DFT results

Crystal, Symmetry, System, Theory, Result
La3Ir7Rh2, R-3m, -, SG4, density of electronic states g(E) within roughly 0.4 eV on either side of the Fermi level 0.919 states/eV per atom
Mo2CrPtN, P4/mmm, "neutral missing molybdenum atom (VMo), calculated in a cell of 30 atoms", PBEsol, density of electronic states g(E) within roughly 0.4 eV on either side of the Fermi level 0.917 states/eV per atom; spin polarization P close to the Fermi level -1.61 %; net spin magnetisation per cell 4.269 Bohr magnetons; largest on-site spin moment 0.976 Bohr magnetons
Y3Rh2AuIn3, P-62m, "cadmium substituting for indium (CdIn), x_Cd = 11.1%", r2SCAN+SOC, density of electronic states g(E) within roughly 0.4 eV on either side of the Fermi level 0.607 states/eV per atom
InAl5N4P2, Cm, -, optB88-vdW, density of electronic states g(E) within roughly 0.4 eV on either side of the Fermi level 0.043 states/eV per atom
TaTi2Fe, Ama2, -, PBEsol, density of electronic states g(E) within roughly 0.4 eV on either side of the Fermi level 1.161 states/eV per atom
Ba8Pd3Cu, R-3m, -, SCAN+rVV10, density of electronic states g(E) within roughly 0.4 eV on either side of the Fermi level 0.748 states/eV per atom
TiTa2Mo5, I4/mmm, -, HSE06, density of electronic states g(E) within roughly 0.4 eV on either side of the Fermi level 0.707 states/eV per atom
Mg2RhAu, P4/mmm, "zinc substituting for gold (ZnAu), 1 out of 8", PBEsol, density of electronic states g(E) within roughly 0.4 eV on either side of the Fermi level 0.311 states/eV per atom
NbWMoS6, P3m1, "neutral sulfur antisite on the tungsten site (SW), calculated in a cell of 36 atoms", HSE12, density of electronic states g(E) within roughly 0.4 eV on either side of the Fermi level 0.269 states/eV per atom
Zr2MnIr2CuAl2, P-4m2, -, r2SCAN+rVV10, density of electronic states g(E) within roughly 0.4 eV on either side of the Fermi level 0.444 states/eV per atom
Sc6PtTe2, P31m, "neutral platinum antisite on the tellurium site (PtTe), calculated in a cell of 27 atoms", HSE06, density of electronic states g(E) within roughly 0.4 eV on either side of the Fermi level 0.828 states/eV per atom
Zr4NbC5, R-3m, "neutral missing zirconium atom (VZr) (site 1 of 2), calculated in a cell of 30 atoms", SG4, density of electronic states g(E) within roughly 0.4 eV on either side of the Fermi level 0.259 states/eV per atom